| Formula | Functional | Remark | Energy change on moving the defect from bulk IrAl to the boundary (negative if energetically favourable) [eV] |
|---|---|---|---|
| diffusion of the pair of substitutional Cl and a vacancy on Al sites along the Σ3 (111)[1-10] symmetric tilt grain boundary in CsCl-type IrAl | r2SCAN meta-GGA | not checked against measurements | -0.14 |